DFT results

a mean-field microkinetic model on r²SCAN+rVV10//rev-vdW-DF2 (worse than guessing on published processes) gives thermally activated (plasma-free) ALD of Mo3Si on Mo3Si(110) with Si termination, exposures in the order MoI4, SiHCl3, H2 (doses: 10 Pa for 2 s then 100 Pa for 10 s then 100 Pa for 10 s, with 5 s purges) (remark: this model missed its lab check; growth from the precursor alone may be false; self-limited growth, off the film's composition; the amount may depend on the film's assumed reach) a net Mo growth per cycle (200 °C) of 5.1 atoms/nm² and a net Si growth per cycle (200 °C) of 7.3 atoms/nm².
a mean-field microkinetic model on rev-vdW-DF2 (worse than guessing on published processes) predicts that thermal ALD of Mo on Mo(110) from MoF6, then H2O (doses: 10 Pa for 2 s then 100 Pa for 10 s, with 5 s purges) (remark: this model missed its lab check; saturation is unsure, as dense layers rebuild the surface; no growth of Mo, with solid MoO2 favoured; that may be false, as this functional puts deposition too far uphill) has a net Mo growth per cycle (100 °C) of 0.00 atoms/nm², a net Mo growth per cycle (200 °C) of 0.00 atoms/nm², a net Mo growth per cycle (300 °C) of 0.00 atoms/nm² and a net Mo growth per cycle (400 °C) of 0.00 atoms/nm².
a mean-field microkinetic model on optB88-vdW//rev-vdW-DF2 (worse than guessing on published processes) gives the three-pulse thermal ALD process for MoSi2 with MoBr4 first, Si2Cl6 second and H2 third on Si-terminated tetragonal MoSi2(112) (doses: 10 Pa for 2 s then 100 Pa for 10 s then 100 Pa for 10 s, with 5 s purges) (remark: this model missed its lab check; growth from the precursor alone may be false; no growth of MoSi2; that may be false, as this functional puts deposition too far uphill; not yet steady) a net Mo growth per cycle (300 °C) of 0.086 atoms/nm² and a net Si growth per cycle (300 °C) of 0.00 atoms/nm².